Computed values

We ran LAK on r2SCAN geometries on an In atom (bonded to 6 O; 3.92 Å from the defect) at an O vacancy holding one H (charge +1; as H on metal; the missing O was bonded to 2 In and 2 Zn; nearest metals Zn at 2.0 Å, In at 2.2 Å, In at 2.2 Å, Zn at 2.5 Å and Zn at 3.5 Å) in amorphous In-Ga-Zn oxide (In:Ga:Zn = 2:1:1) (remark: such values missed their lab check, which had only other elements; a learned potential made the glass) and found that its quadrupole coupling C_Q of ¹¹⁵In is -240 MHz.
When Ga substituting for Au at an intrinsic stacking fault (ISF) on (111) in Au [Fm-3m, No. 225] is calculated with r2SCAN (VASP) (remark: not checked against measurements), the segregation energy (on the site nearest the fault plane, negative if bound) is -0.038 eV.
When the Σ83 (735)[11-2] symmetric tilt grain boundary in bcc Mo is calculated with LAK + Landauer transport (remark: the same calculation in r2SCAN missed its lab check), the specific resistance is 0.867 fΩ m², the mean electron reflection probability is 49.9 % and the Landauer conductance per area is 0.5755 ×10¹⁵ S/m².
When Mg dopant on the Hf site at the 180° (010) domain wall in orthorhombic Pca2_1 Hf0.5Zr0.5O2 (tetragonal distortion pattern retained, polar layers in registry, cations ordered in alternating (001) planes, q = -2, defect at fractional coordinates (0, 0, 0) of the nonpolar parent, 53 Å² of wall per defect, wall migration without O atoms leaving their cation tetrahedra) is calculated with HSE06 on r2SCAN+rVV10 geometries (remark: not checked against measurements), the barrier for the same area of wall without the defect is 0.145 eV.
When Cu(111) under a methylated silica monolayer that faces it with 4 hydroxyl groups per Si8O12 cell (a stand-in for low-k material) is calculated with r2SCAN+rVV10 (remark: an idealized interface), the shortest Cu-H distance is 2.43 Å, the shortest Cu-O distance is 2.27 Å, the shortest Cu-Si distance is 3.72 Å, the work function including the monolayer's own dipole is 3.41 eV and the Bader charge of the monolayer per cell is -0.17 e.
We ran r2SCAN-D4//ωB97X-D3(BJ) on gaseous NbMe (name: methylniobium) (remark: not checked against measurements; an electronic state is unsure) and found that its vertical ionization energy is 6.92 eV.
We ran r2SCAN with a full core hole on an O atom (neighbours Ga at 1.82 Å (which has 4 O), Zn at 1.99 Å (4 O), In at 2.06 Å (5 O)) in amorphous In-Ga-Zn-O (In:Ga:Zn = 2:1:2) (defect-free, melt-quenched sample 1, broadened by 1 eV, energy scale aligned to the experimental peak of ZnO) (remark: such values missed their lab check; a learned potential made the glass) and found that its onset of the O K-edge absorption (where the cross-section reaches 0.25 Mb) is 531.97 eV, its centroid of the O K-edge absorption (over 528 to 548 eV) is 538.26 eV, its peak energy of the O K-edge absorption (1st of 2 peaks) is 535.3 eV and its peak energy of the O K-edge absorption (2nd of 2 peaks) is 537.1 eV.
When a (010)-oriented freestanding β-Ga2O3 (C2/m) film 10 cation layers thick (reference cell for hkl: 12.2 × 3.0 × 5.8 Å, adsorbate loading per face: 2 NH3 per 69 Å²) is calculated with r2SCAN+rVV10 (remark: not checked against measurements), the change from the bulk in the spacing between cation layers 1 and 2 (counted from the surface, mean of both faces) is -12.6 %, the change from the bulk in the spacing between cation layers 2 and 3 (counted from the surface, mean of both faces) is 8.1 %, the change from the bulk in the spacing between cation layers 3 and 4 (counted from the surface, mean of both faces) is -3.2 %, the change from the bulk in the spacing between cation layers 4 and 5 (counted from the surface, mean of both faces) is 2.2 % and the change from the bulk in the spacing between cation layers 5 and 6 (counted from the surface, mean of both faces) is -1.7 %.
When the Sn-Zn pair (Sn_In–Zn_Ga) in indium gallium zinc oxide InGaZnO4 [P2/m, No. 10] (no cation disorder, lowest-energy defect geometry at each charge) is calculated with hybrid DFT (HSE06) (remark: the supercell may bias an open shell's anisotropy; not checked against measurements), the lowest principal value of the elastic dipole (positive if it expands the crystal) (charge +1, Fermi level at the valence band top) is 0.2 eV, the middle principal value of the elastic dipole (positive if it expands the crystal) (charge +1, Fermi level at the valence band top) is 1.9 eV and the highest principal value of the elastic dipole (positive if it expands the crystal) (charge +1, Fermi level at the valence band top) is 7.8 eV.
We ran transition-state theory on r2SCAN+rVV10 on the reaction WF6 → WF6* (between the inhibitors) at a full inhibitor layer of acetylacetone (enol) (bound by Hacac → C5H7O2* + ½ H2; 3.4 per nm²), less one molecule per cell, on bare TiN(100) slab (1.78 nm² surface unit cell, gas-phase pressure of 10 Pa) (remark: not checked against measurements; from a constrained structure, not a true saddle; its electronic state is in doubt; the adsorbed precursor is ionized, so this holds only at about one per cell; the product can fall back, so it assumes a further step that takes 1 s; the top may be a constrained point on the way into the layer; with estimated vibrations) and found that its log10 of the net rate per site in s⁻¹, ignoring competing reactions (250 °C) is 4.1, its log10 of the net rate per site in s⁻¹, ignoring competing reactions (400 °C) is 4.1 and its log10 of the net rate per site in s⁻¹, ignoring competing reactions (550 °C) is 3.2.
When the gas-phase dissociation Mo(NtBu)2(NH2)⁺ → Mo(NtBu)(NH2)⁺ + NtBu is calculated with ωB97M-V//ωB97X-D3(BJ) (remark: not checked against measurements), the dissociation energy at 0 K is 4.51 eV.
We ran r2SCAN+rVV10 on phenol adsorbed on amorphous SiO2 with 4.1 OH per nm² (coverage 0.69 per nm², intact) (remark: one small patch, and a learned potential made the glass; the surface is metastable, as it has a lower form) and found that its net Bader charge on the adsorbate is 0.04 e and its vacuum level shift on adsorption is 0.12 eV.
We ran RPBE on WC [P-6m2] (WC-type structure, in shear on (10-10) along [-12-10], other stresses relaxed) (remark: not checked against measurements) and found that its engineering shear strain at the peak stress is 28 %.
We ran DFT (r2SCAN) on intermetallic Ru2Al3 [I4/mmm, No. 139] (Os2Al3-type, uniaxial tension along [100], other stress components relaxed) and found that its distance between the Al-Al neighbours that the load stretches most (at 12.5% tensile strain) is 3.460 Å, its distance between the Al-Al neighbours that the load stretches most (at 13.8% tensile strain) is 3.499 Å and its distance between the Al-Al neighbours that the load stretches most (at 15% tensile strain) is 3.537 Å.
We ran PBEsol ΔSCF on r2SCAN+rVV10 geometries on an N atom (in C2H7HfNO; bonded to 2 C and Hf, and to Hf of the surface) of the adsorbed product of the step (O)2Hf(NMe2)2* + H2O → (O)2Hf(NMe2)(OH)* + HNMe2 (earlier: Hf(NMe2)4 binds at O-H and loses NMe2 as HNMe2, then the grafted group loses NMe2 as HNMe2 to another O-H) on hydroxylated monoclinic HfO2(-111), with 2.3 terminal OH and 2.3 bridging OH per nm² (coverage 0.76 per nm²) (remark: its lab check passed, but had no case like this; the product may have lower forms) and found that its core-level N 1s binding energy (from the vacuum level of the adsorbate-free surface, calibrated to one measured line) is 403.40 eV.
We ran HSE06-D3(BJ)//r2SCAN+rVV10 on the reaction N-H* + SiH3(NiPr2) → N-SiH3* + HNiPr2 (first ligand exchange) on AlN(10-10), with one NH2 on each top Al and one H on each top N (0.93 nm² cell) (remark: r2SCAN+rVV10 missed its lab check on barriers; a higher saddle may lie on the way) and found that its activation barrier (from the adsorbed state) is 0.75 eV, its transition-state energy (relative to the separated reactants) is 0.16 eV, its reverse barrier (from the adsorbed products) is 0.83 eV and its overall barrier (largest rise from any state to a later one, desorption included) is 0.78 eV.